DFT results

Q: What does HSE give for monoclinic Na₅Ni₃F₁₈ (#5)?
A: The magnetic moment is 0.04 μB/atom.

Q: What does r2SCAN+rVV10 give for IrAsTe (Pca21)?
A: The magnetic moment is 0.00 μB/atom.

Task: estimate the r²SCAN result for trigonal FeSc₂O₄(OH) (#156).
Answer: magnetic moment 0.00 μB/atom

Task: estimate the r²SCAN result for rhombohedral LiMoF₆ (#148) (remark: the magnetic order is undecided).
Answer: magnetic moment 0.12 μB/atom

Task: estimate the r2SCAN+rVV10 result for KLa2GaS5 (I4/mcm).
Answer: magnetic moment 0.00 μB/atom

Q: What does r²SCAN give for tetragonal RbO₄ (#97) (remark: the magnetic order is undecided)?
A: The magnetic moment is 0.20 μB/atom.

Task: estimate the r²SCAN result for LaAuSn (P-62m).
Answer: magnetic moment 0.00 μB/atom

Task: estimate the GGA-PBE result for UPtGe (Pnma).
Answer: magnetic moment 0.00 μB/atom

Q: What does r2SCAN+U give for Ca5Mn4O10 (P-1) (remark: the magnetic order is undecided)?
A: The magnetic moment is 0.11 μB/atom.

Task: estimate the HSE result for tetragonal AgAuF₄ (#124).
Answer: magnetic moment 0.00 μB/atom

Q: What does r2SCAN+rVV10 give for tetragonal RbFeVO₄ (#82)?
A: The magnetic moment is 0.00 μB/atom.

Task: estimate the GGA-PBE result for orthorhombic ScRhSi (#62).
Answer: magnetic moment 0.00 μB/atom